## Al4PAs3 in Pmm2, biaxially strained by +1.5% in the (001) plane
r2SCAN meta-GGA results
cell parameter a: 4.037 Å
lattice constant b: 8.078 Å
lattice constant c: 5.537 Å
D_calc: 3.344 g/cc
avg. NN distance rNN: 2.429 Å
minimum first-shell coordination distance d_min of Al: 2.393 Å

## Ba2SrTi3O9 in P4mm, -1.2% biaxial strain in the (001) plane
DFT (PBEsol) results
cell parameter a: 3.898 Å
lattice constant c: 12.22 Å
D_calc: 5.812 g/cc
avg. NN distance rNN: 2.064 Å
minimum first-shell coordination distance d_min of Ti: 1.814 Å
longest Ti–X distance (X = first-shell neighbor): 2.295 Å

## GaB7N8 in Imm2
r2SCAN+D3(BJ) results
cell parameter a: 2.578 Å
lattice constant b: 26.57 Å
lattice constant c: 4.546 Å
D_calc: 2.745 g/cc
avg. NN distance rNN: 1.477 Å
minimum first-shell coordination distance d_min of Ga: 1.644 Å

## CsKSn2I6 in P4/mmm
DFT (PBEsol) results
cell parameter a: 6.148 Å
lattice constant c: 12.30 Å
D_calc: 4.182 g/cc
avg. NN distance rNN: 3.323 Å

## ScInN2 in Cm
DFT (PBEsol) results
cell parameter a: 16.66 Å
lattice constant b: 3.243 Å
lattice constant c: 5.602 Å
D_calc: 6.556 g/cc
avg. NN distance rNN: 2.249 Å
conventional unit-cell parameter β: 109.4 degrees

## wurtzite beryllium oxide in P6_3mc, uniaxial strain ε = +3% along [0001]
DFT (PBEsol) results
cell parameter a: 2.685 Å
lattice constant c: 4.509 Å
D_calc: 2.951 g/cc
avg. NN distance rNN: 1.649 Å
minimum first-shell coordination distance d_min of Be: 1.649 Å
longest Be–X distance (X = first-shell neighbor): 1.692 Å
measured: unstrained BeO (P63mc): density 3.02 g/cm³ (theoretical density); unstrained BeO (wurtzite, P63mc): a = 2.698, c = 4.379 Å

## RuNiGeSi in Pm, biaxially strained by -1% in the (001) plane
DFT (PBE) results
cell parameter a: 5.620 Å
lattice constant b: 3.078 Å
lattice constant c: 6.250 Å
D_calc: 8.001 g/cc
avg. NN distance rNN: 2.370 Å
minimum first-shell coordination distance d_min of Si: 2.330 Å

## W3N8 in Cmmm, biaxially strained by -1% in the (100) plane
DFT (PBE) results
cell parameter a: 6.703 Å
lattice constant b: 10.30 Å
lattice constant c: 3.864 Å
D_calc: 8.258 g/cc
avg. NN distance rNN: 1.955 Å
minimum first-shell coordination distance d_min of W: 1.932 Å

## Ti2TaMo3 in Cmmm, -2% biaxial strain in the (001) plane
DFT (PBEsol) results
cell parameter a: 3.112 Å
lattice constant b: 4.500 Å
lattice constant c: 13.27 Å
D_calc: 10.09 g/cc
avg. NN distance rNN: 2.685 Å
minimum first-shell coordination distance d_min of Mo: 2.668 Å

## TaNbN2 in P-6m2, uniaxial strain ε = +2.4% along [1-100]
DFT (PBE) results
cell parameter a: 3.005 Å
lattice constant c: 5.766 Å
D_calc: 11.29 g/cc
avg. NN distance rNN: 2.234 Å
minimum first-shell coordination distance d_min of N: 2.232 Å
longest N–X distance (X = first-shell neighbor): 2.267 Å

## Cr2SO6 in P4_2/mnm
PBE+U results
cell parameter a: 4.437 Å
lattice constant c: 8.540 Å

## SrCuOTe in Cmcm
DFT (PBEsol) results
cell parameter a: 3.872 Å
lattice constant b: 19.05 Å
lattice constant c: 4.833 Å
D_calc: 5.491 g/cc
avg. NN distance rNN: 2.126 Å